DFT results

r2SCAN, quasi-harmonic to first order gives hexagonal Al4SiC4 a r²SCAN orientation-averaged coefficient of linear thermal expansion at 300 K of 4.7 ×10⁻⁶ K⁻¹, a mean linear CTE (300–1000 K, r2SCAN) of 6.7 ×10⁻⁶ K⁻¹, a r2SCAN Grüneisen parameter γ at 300 K of 1.05 and an isochoric temperature derivative of pressure at 300 K from r2SCAN of 2.47 MPa/K. Experiment gives it a linear thermal expansion coefficient of 6.2 10⁻⁶/K.
r2SCAN meta-GGA gives LaCo2Ga9 (P6/mmm) a cell volume per atom of 16.8 Å³/atom.
r2SCAN meta-GGA predicts that Ga7BN8 (#8) (remark: without LO-TO splitting) has a highest phonon wavenumber at q = 0 (without LO–TO splitting) of 770 cm^-1.
r2SCAN+rVV10 with independent particles and HSE06's gap, where absorption reaches 1 per μm predicts that chalcopyrite copper gallium sulfide has a photon energy at which the absorption coefficient reaches 1 μm⁻¹ of 2.32 eV.
r2SCAN+U gives WO2F (#15) a calculated density of 6.59 g/cc and a decomposition energy (negative if stable) of 60 meV per atom.
HSE06 hybrid DFT predicts that Ba2CrNbO6 (#166) has a calculated VBM–CBM gap of 3.80 eV.
derived from AMSET without the carriers' screening of phonons (r2SCAN's bands fitted to HSE06's, with spin-orbit coupling), and from the phonons' Boltzmann equation (r2SCAN) gives Cu2InAlTeS3 (P1) a dimensionless figure of merit at 600 K, optimized over hole concentration, with the phonon thermal conductivity scaled from 300 K of 0.334.
r2SCAN meta-GGA gives the (023) surface plane of Hf4GaC2 (#63) a workfunction of 3.65 eV.
r2SCAN, harmonic predicts that chalcopyrite CaGeN2 has a lowest Γ-point optical phonon frequency (r2SCAN, negative if imaginary) of 145 cm^-1, a r2SCAN wavenumber of the highest optical mode at Γ excluding the non-analytical term of 785 cm^-1, a minimum r2SCAN phonon frequency at cell-doubling zone-boundary points (negative if imaginary) of -39 cm^-1, a r2SCAN imaginary soft-mode frequency (most negative value, 0 if none) of -39 cm^-1 and a maximum phonon frequency (r2SCAN) of 822 cm^-1.
derived from AMSET without the carriers' screening of phonons (r2SCAN's bands fitted to HSE06's, with spin-orbit coupling), and from the phonons' Boltzmann equation (r2SCAN+rVV10) predicts that CdZnTeSe (R3m) has a dimensionless figure of merit at 600 K, optimized over hole concentration, with the phonon thermal conductivity scaled from 300 K of 0.152.
r2SCAN meta-GGA predicts that Ta5Ga3B (#193) has a cell volume per atom of 15.3 Å³/atom.
r2SCAN+rVV10 predicts that Na25Bi3O18 (#147) has a calculated density of 3.49 g/cc, a decomposition energy (negative if stable) of 153 meV per atom and a cohesive energy (E_coh) of 3.23 eV/atom.